First-principles data

monoclinic GaH2O4Y (#6), (001) in-plane biaxial strain of -2% by DFT-PBE → energy relative to the unstrained cell 5.340 meV/atom, mean in-plane stress, positive in tension -4.104 GPa
rhombohedral As2Cu4Sr (#166), (0001) in-plane biaxial strain of -3% by MACE-MPA-0 (machine-learned potential) → energy relative to the unstrained cell 19.82 meV/atom, mean in-plane stress, positive in tension -6.434 GPa
tetragonal Al8Fe4Y (#139), (001) in-plane biaxial strain of +0.8% by PET-OMat-S (machine-learned potential) → energy relative to the unstrained cell 1.767 meV/atom, mean in-plane stress, positive in tension 2.389 GPa
orthorhombic CoCu (#25), (001) in-plane biaxial strain of +1.5% by DFT-PBEsol (remark: doubtful) → energy relative to the unstrained cell 4.581 meV/atom
10H-zinc sulfide, +3% strain applied along the [0001] axis by Stillinger-Weber (force field) → energy relative to the unstrained cell 3.475 meV/atom, uniaxial stress, positive in tension 1.925 GPa
trigonal Al2LuO6Y (#164), (10-10) in-plane biaxial strain of +2% by MACE-MPA-0 (machine-learned potential) → energy relative to the unstrained cell 7.463 meV/atom, mean in-plane stress, positive in tension 5.038 GPa
tetragonal Cd2Cl7K3 (#139), -2.25% biaxial (100) strain at constant perpendicular cell length by MACE-MPA-0 (machine-learned potential) → energy relative to the unstrained cell 5.247 meV/atom, mean in-plane stress, positive in tension -1.298 GPa
monoclinic ordered Mg0.5Zn0.5WO4 (#3), -0.5% strain applied along the [001] axis by PET-OMAD-S (machine-learned potential) → energy relative to the unstrained cell 0.163 meV/atom, uniaxial stress, positive in tension -0.980 GPa
orthorhombic Al2CuRu (#67), [010], [001] shear strain component = +3% by MACE-MPA-0 (machine-learned potential) → energy relative to the unstrained cell 3.389 meV/atom, shear stress 2.678 GPa
InGa3N4 (P63mc), +2.25% shear strain between [1-100] and [0001] by DFT-PBEsol → energy relative to the unstrained cell 1.498 meV/atom, shear stress 1.740 GPa
2H-tungsten diselenide, (0001) in-plane biaxial strain of +4.5% by PET-OMAD-S+D3(BJ) (machine-learned potential) → energy relative to the unstrained cell 56.22 meV/atom, mean in-plane stress, positive in tension 9.871 GPa
ZrMoS4, sheet, +1% biaxial strain in its plane by GFN1-xTB (tight binding) → energy relative to the unstrained cell 2.177 meV/atom, mean in-plane stress, positive in tension 0.965 N/m
rhombohedral ClMg2P (#160), (0001) in-plane biaxial strain of -1.2% by MACE-MPA-0 (machine-learned potential) → energy relative to the unstrained cell 2.149 meV/atom, mean in-plane stress, positive in tension -1.136 GPa
rhombohedral ordered Sc0.5In0.5N (#166), (0001) in-plane biaxial strain of -3.6% by DFT-PBEsol → energy relative to the unstrained cell 46.77 meV/atom, mean in-plane stress, positive in tension -18.33 GPa
Na3OCl (Pm-3m), +1% biaxial strain in the (111) plane by PET-OMAD-S (machine-learned potential) → energy relative to the unstrained cell 0.691 meV/atom, mean in-plane stress, positive in tension 0.624 GPa
wurtzite indium arsenide, (0001) in-plane biaxial strain of -3% by GFN1-xTB (tight binding) → energy relative to the unstrained cell 13.58 meV/atom, mean in-plane stress, positive in tension -2.601 GPa
tetragonal Ag3Li2 (#139), +2.4% biaxial (001) strain at constant perpendicular cell length by DFT-PBEsol → energy relative to the unstrained cell 5.406 meV/atom, mean in-plane stress, positive in tension 2.448 GPa
WMoSi4 (Cmmm), +1.5% biaxial strain in the (100) plane by PET-OMAD-S (machine-learned potential) → energy relative to the unstrained cell 9.424 meV/atom, mean in-plane stress, positive in tension 7.280 GPa
orthorhombic PdPtSi2 (#26), -0.75% strain applied along the [010] axis by MACE-MPA-0 (machine-learned potential) → energy relative to the unstrained cell 0.412 meV/atom, uniaxial stress, positive in tension -1.168 GPa
monoclinic lead tellurite (PbTeO3) (#11), +2% strain applied along the [010] axis by SevenNet-0 (machine-learned potential) → energy relative to the unstrained cell 1.233 meV/atom, uniaxial stress, positive in tension 1.109 GPa
YZnPO (R-3m), +1.6% biaxial strain in the (10-10) plane, other dimensions held by DFT-PBEsol → energy relative to the unstrained cell 6.087 meV/atom, mean in-plane stress, positive in tension 3.791 GPa
rhombohedral barium hexafluorostannate (BaSnF6) (#148), (0001) in-plane biaxial strain of -0.75% by PET-OMAD-S (machine-learned potential) → energy relative to the unstrained cell 0.478 meV/atom, mean in-plane stress, positive in tension -0.727 GPa
monoclinic LiPS3 (#12), uniaxial strain ∥ [010]: +2%, transverse dimensions constant by DFT-PBE → energy relative to the unstrained cell 0.219 meV/atom, uniaxial stress, positive in tension 0.438 GPa
antiperovskite AlCLa3, (001) in-plane biaxial strain of +3% by PET-MAD-S 1.6 (machine-learned potential) → energy relative to the unstrained cell 20.53 meV/atom, mean in-plane stress, positive in tension 3.715 GPa